{"compound": "intermediate that forms as HCl cleaves the In–N bond of an aqueous In(OH)2(H2O)-NHIn(OH)2(H2O) cluster representing InN", "system": "3 further explicit waters, etchant at 1 mol/L, its parts already together, a path on which the metal first binds the new group; at this point: with the bond whole and a new group other than water on the metal", "method": "ωB97M-V/SMD//B3LYP-D4", "Wiberg bond index of the In–N bond to the leaving group": 0.45, "partial charge on the central In from IAO population analysis [e]": 1.44, "intrinsic atomic orbital (IAO) charge of the departing nitrogen [e]": -1.01, "In–Cl Wiberg index for the newly created bond": 0.60}
{"compound": "second transition state in the aqueous cleavage of the In-N bond of [In(OH)3-NH2]⁻ (a cluster model of InN in an alkali) by F⁻", "system": "3 further explicit waters, etchant at 1 mol/L, a path on which the metal first binds the new group; at this point: In-N breaks", "method": "ωB97M-V/SMD//B3LYP-D4", "remark": "continuum solvation is poor at so high a charge", "Wiberg bond index of the In–N bond to the leaving group": 0.13, "partial charge on the central In from IAO population analysis [e]": 1.50, "intrinsic atomic orbital (IAO) charge of the departing nitrogen [e]": -0.84}